DFT results

Q: What does LAK give for Bi1 Hg2 In1 Sr1 (C2/m, #12) (under biaxial strain of -1% in the (010) plane) (remark: doubtful)?
A: The density of electronic states g(E) within roughly 0.2 eV on either side of the Fermi level is 0.168 states/eV per atom.

Task: estimate the r²SCAN result for Al2 Ni1 Pt2 Ru3 (P4/mmm, #123) ([001], [110] shear strain component = +5.4%).
Answer: density of electronic states g(E) within roughly 0.2 eV on either side of the Fermi level 0.921 states/eV per atom, strain-induced change in total energy 21.23 meV per atom and tangential stress 9.363 GPa

Task: estimate the r2SCAN-L result for ScAl2Ga6 (P6/mmm) (remark: doubtful: the k-mesh, or the interpolation on it, may be too coarse).
Answer: density of electronic states g(E) within roughly 0.2 eV on either side of the Fermi level 0.397 states/eV per atom

Q: What does PBEsol give for MnCr2SiSe6 (R3) (-2% biaxial strain in the (0001) plane)?
A: The density of electronic states g(E) within roughly 0.2 eV on either side of the Fermi level is 0.469 states/eV per atom, the spin polarisation near the Fermi level is 32.25 %, the maximum local spin moment is 3.388 Bohr magnetons, the strain-induced change in total energy is 6.335 meV per atom and the avg. in-plane stress (+ = tension) is -2.655 GPa.

Q: What does PBEsol give for Bi2 Sc2 Se1 Te1 (P4mm, #99) (under biaxial strain of -1% in the (100) plane)?
A: The density of electronic states g(E) within roughly 0.2 eV on either side of the Fermi level is 0.184 states/eV per atom, the strain-induced change in total energy is 1.202 meV per atom and the avg. in-plane stress (+ = tension) is -0.798 GPa.

Q: What does WC give for Fe6IrSi (R-3m)?
A: The density of electronic states g(E) within roughly 0.2 eV on either side of the Fermi level is 0.808 states/eV per atom, the spin polarisation near the Fermi level is -26.34 % and the maximum local spin moment is 2.513 Bohr magnetons.

Task: estimate the r2SCAN+rVV10 result for Ag2 Au1 Bi1 Sn1 (P3m1, #156).
Answer: density of electronic states g(E) within roughly 0.2 eV on either side of the Fermi level 0.414 states/eV per atom

Task: estimate the PBEsol result for YbPt5 (Cm) (+2% biaxial strain in the (001) plane, other dimensions held) (remark: doubtful: the average over energy may be far from the value at the Fermi level itself, and can even change the other way).
Answer: density of electronic states g(E) within roughly 0.2 eV on either side of the Fermi level 3.324 states/eV per atom

Q: What does HSE06 give for Al2 Ni1 Pt1 (P4/mmm, #123) ([100], [001] shear strain component = +4.5%)?
A: The density of electronic states g(E) within roughly 0.2 eV on either side of the Fermi level is 0.270 states/eV per atom, the Fermi velocity averaged over the Fermi surface is 9.826 10⁵ m/s, the strain-induced change in total energy is 8.901 meV per atom and the tangential stress is 4.866 GPa.

Task: estimate the GAM result for Ag1 Cu4 Ir3 (Cm, #8) (under biaxial strain of +1% in the (001) plane, other dimensions fixed).
Answer: density of electronic states g(E) within roughly 0.2 eV on either side of the Fermi level 1.108 states/eV per atom

Q: What does PBEsol give for Er1 La1 Li2 Si2 (P-3m1, #164) (fixed LaErCu2Si2 cell)?
A: The density of electronic states g(E) within roughly 0.2 eV on either side of the Fermi level is 1.441 states/eV per atom, the spin polarisation near the Fermi level is -81.77 % and the maximum local spin moment is 2.656 Bohr magnetons.

Q: What does PBEsol+SOC give for Al2 Mn1 Ta1 (P4/mmm, #123)?
A: The density of electronic states g(E) within roughly 0.2 eV on either side of the Fermi level is 0.528 states/eV per atom, the maximum local spin moment is 2.062 Bohr magnetons and the maximum magnitude of the site-projected orbital moment is 0.043 Bohr magnetons.

Task: estimate the r²SCAN result for Mg1 Ni4 Ti1 (F-43m, #216) (fixed MgZrNi4 cell).
Answer: density of electronic states g(E) within roughly 0.2 eV on either side of the Fermi level 0.747 states/eV per atom, G_H 66.37 GPa, isotropic Young's modulus in the Voigt–Reuss–Hill (VRH) scheme 170.3 GPa, C11 197.5 GPa, C12 97.39 GPa and C44 80.17 GPa

Q: What does LAK give for β-WB (Cmcm) (-1.6% uniaxial strain along [010])?
A: The density of electronic states g(E) within roughly 0.2 eV on either side of the Fermi level is 0.344 states/eV per atom and the Fermi velocity averaged over the Fermi surface is 7.257 10⁵ m/s.

Q: What does r²SCAN give for CaPd2SiP (I4mm) (+1% uniaxial strain along [100], other dimensions held)?
A: The density of electronic states g(E) within roughly 0.2 eV on either side of the Fermi level is 0.415 states/eV per atom, the strain-induced change in total energy is 0.930 meV per atom and the uniaxial stress σ (positive in tension) is 1.838 GPa.

Q: What does PBEsol give for Pd1 Sc5 Sn4 (P4/mmm, #123)?
A: The density of electronic states g(E) within roughly 0.2 eV on either side of the Fermi level is 0.912 states/eV per atom.

Q: What does LDA give for Ca2 Cu1 Ge2 (C2/m, #12)?
A: The density of electronic states g(E) within roughly 0.2 eV on either side of the Fermi level is 0.321 states/eV per atom.

Q: What does OFR2 give for oP10-iron tetraboride?
A: The density of electronic states g(E) within roughly 0.2 eV on either side of the Fermi level is 0.373 states/eV per atom.

Task: estimate the PBEsol result for Ga3 Mg1 Ni4 (R-3m, #166).
Answer: density of electronic states g(E) within roughly 0.2 eV on either side of the Fermi level 0.462 states/eV per atom

Q: What does rVV10 give for TaS2 (R3m) (at 6 GPa)?
A: The density of electronic states g(E) within roughly 0.2 eV on either side of the Fermi level is 0.777 states/eV per atom, the Fermi velocity averaged over the Fermi surface is 2.749 10⁵ m/s, the G_H is 46.31 GPa, the isotropic Young's modulus in the Voigt–Reuss–Hill (VRH) scheme is 119.1 GPa, the C11 is 225.2 GPa and the C12 is 81.24 GPa.

Q: What does HSE06 give for AuGe4 (Ccce) (+2.4% biaxial strain in the (010) plane)?
A: The density of electronic states g(E) within roughly 0.2 eV on either side of the Fermi level is 0.324 states/eV per atom, the strain-induced change in total energy is 6.651 meV per atom and the avg. in-plane stress (+ = tension) is 1.817 GPa.

Task: estimate the HSE06 result for O6 Pt3 Tc1 (Cmmm, #65) (under biaxial strain of +3% in the (010) plane, other dimensions fixed).
Answer: density of electronic states g(E) within roughly 0.2 eV on either side of the Fermi level 0.163 states/eV per atom, strain-induced change in total energy 34.62 meV per atom and avg. in-plane stress (+ = tension) 15.55 GPa

Task: estimate the LDA (VWN) result for In2 Lu1 Mg1 Pd4 (R-3m, #166) (uniaxially strained by +1.5% along [0001]).
Answer: density of electronic states g(E) within roughly 0.2 eV on either side of the Fermi level 0.383 states/eV per atom

Task: estimate the MS-PBEl result for Co5 Ta4 (I4/mmm, #139).
Answer: density of electronic states g(E) within roughly 0.2 eV on either side of the Fermi level 1.088 states/eV per atom